Simulation summary

crystal  symmetry  system  method  remark  result
MgTiIrAl  F-43m, #216  -  B1WC  -  volume 14.7 Å³/atom
GaTaO4  Cmmm, #65  -  PBEsol  -  compression modulus 206 GPa
Ti2NbCu6Al3  P4/mmm, #123  -  r2SCAN  -  net magnetic moment μ 0.15 μB per atom
AgIn3As2Te2  P-4m2, #115  -  PBEsol  -  volume 30.4 Å³/atom
Ru3AlCo3  R3m  -  PBEsol  not the ground state  theoretical density 9.806 g/cm3; ⟨d_NN⟩ 2.518 Å; a-axis length 2.631 Å; cell length c 42.95 Å; average distance from the Al site to its 12 nearest neighbors 2.622 Å
TiMo2Al2  P4/mbm, #127  -3.6% biaxial strain in the (110) plane, other dimensions held  r2SCAN  -  ⟨d_NN⟩ 2.467 Å; shortest Al–X distance (X in the first shell) 2.365 Å; maximum first-shell bond length around aluminum 2.637 Å
CdZrN2  I41/amd, #141  -  r2SCAN  -  calculated energy band gap 0.94 eV
CoCuBi3  P63mc, #186  -  SCAN+rVV10  -  calculated energy band gap 0.00 eV